Simulation summary

Task: estimate the r2SCAN+rVV10 result for ordered K0.5Li0.5Br in Fd-3m.
Answer: net spin moment 0.00 μB per atom

Task: estimate the r²SCAN result for Li3Pt3H4 in Pmmm.
Answer: net spin moment 0.00 μB per atom

Q: What does r2SCAN+rVV10 give for Cd3In2Te5Cl2 in Pmma?
A: The net spin moment is 0.00 μB per atom.

Q: What does r²SCAN give for Lu2YS4 in Cmmm?
A: The net spin moment is 0.00 μB per atom.

Q: What does r2SCAN+rVV10 give for ScAl3C3 in R-3m?
A: The net spin moment is 0.00 μB per atom.

Task: estimate the r²SCAN result for ScFeC2 in P4/nmm.
Answer: net spin moment 0.00 μB per atom

Q: What does r²SCAN give for RuIrInSn3 in R3m?
A: The net spin moment is 0.00 μB per atom.

Task: estimate the r²SCAN result for ThHf(CN2)N2 in P3m1.
Answer: net spin moment 0.00 μB per atom

Q: What does r2SCAN+rVV10 give for TlAuS2 in I-42d?
A: The net spin moment is 0.00 μB per atom.

Task: estimate the r²SCAN result for Li2PdH4 in P42/mnm.
Answer: net spin moment 0.00 μB per atom

Task: estimate the HSE result for Na3AgSe2 in P-4m2.
Answer: net spin moment 0.00 μB per atom

Q: What does r2SCAN+rVV10 give for P2TeO7 in P21?
A: The net spin moment is 0.00 μB per atom.

Q: What does r²SCAN give for Li2MgIn2 in P4/mbm?
A: The net spin moment is 0.00 μB per atom.

Q: What does r2SCAN+D4 give for tetragonal AgI in P4/nmm?
A: The net spin moment is 0.00 μB per atom.

Q: What does r²SCAN give for Li6TlSb in R-3m?
A: The net spin moment is 0.00 μB per atom.

Task: estimate the GGA-PBEsol result for LiPdH in P-6m2.
Answer: net spin moment 0.00 μB per atom

Task: estimate the r²SCAN result for LaAcAl2O6 in Fm-3m.
Answer: net spin moment 0.00 μB per atom

Task: estimate the r2SCAN+rVV10 result for Sr2NbO4 in P4/mmm.
Answer: net spin moment 0.00 μB per atom

Task: estimate the r2SCAN+rVV10 result for Ca2H3Br in P-3m1.
Answer: net spin moment 0.00 μB per atom

Q: What does r2SCAN+rVV10 give for KNaGa2H8 in R-3m?
A: The net spin moment is 0.00 μB per atom.

Q: What does r2SCAN+rVV10 give for B2 PdAl?
A: The net spin moment is 0.00 μB per atom.

Q: What does r²SCAN give for TmAgSn in P-62m (remark: 4f moments left out)?
A: The net spin moment is 0.00 μB per atom.

Q: What does r2SCAN+rVV10 give for K3BAs2 in C2/c?
A: The net spin moment is 0.00 μB per atom.

Task: estimate the r2SCAN+rVV10 result for tin monosulfide (SnS) in P21/m.
Answer: net spin moment 0.00 μB per atom

Q: What does r²SCAN give for ScNb2B4C in R-3m?
A: The net spin moment is 0.00 μB per atom.

Q: What does r²SCAN give for Th2GeO2 in I4/mmm?
A: The net spin moment is 0.00 μB per atom.

Task: estimate the HSE result for Na2Pd(CN)4 in I41/a.
Answer: net spin moment 0.00 μB per atom

Task: estimate the r²SCAN result for potassium trichloride (KCl3) in Pnnm.
Answer: net spin moment 0.00 μB per atom

Task: estimate the r²SCAN result for SrPrCrO4 in I4mm (remark: 4f moments left out).
Answer: net spin moment 0.00 μB per atom

Q: What does r2SCAN+D4 give for ZnN4H8Cl2 in C2/m?
A: The net spin moment is 0.00 μB per atom.

Q: What does r²SCAN give for Ta2WB2 in P4/mbm?
A: The net spin moment is 0.00 μB per atom.

Task: estimate the r²SCAN result for PbLaO2Cl in C2/m.
Answer: net spin moment 0.00 μB per atom